Computed values

SiO2 on Si(001) under 1.5% biaxial tension, Si dangling bond (backed by two Si and one O) (charge 0; spin moment 1 μB; 0.8 Å into the Si from the interface; nearest its centre are Si at 0.0 Å, O at 1.6 Å and Si at 2.3 Å) in a stack by PBEsol on HSE06 geometries (remark: atoms' shifts narrowly missed their lab check; one small model of the interface) -> defect-induced initial-state Si 2p binding-energy shift averaged over 3 atoms 3.8 Å from the defect center (lower-valued of 2 site types at that distance) -0.02 eV, mean initial-state Si 2p core-electron binding energy shift (ΔCEBE) induced by the defect on 2 atoms lying 3.8 Å from its centre, the higher in value of 2 classes at that radius 0.03 eV, mean initial-state O 1s core-electron binding energy shift (ΔCEBE) induced by the defect on 2 atoms lying 3.8 Å from its centre 0.01 eV, defect-induced O 1s BE shift in the initial-state approximation (one atom, 3.9 Å from the defect center) -0.04 eV, defect-induced Si 2p BE shift in the initial-state approximation (one atom, 3.9 Å from the defect center) 0.00 eV, defect-induced Si 2p BE shift in the initial-state approximation (one atom, 4.0 Å from the defect center) 0.03 eV